Simulation summary

Q: What does LDA give for Ga2BAs3 [Imm2]?
A: The volume is 18.9 Å³ per atom.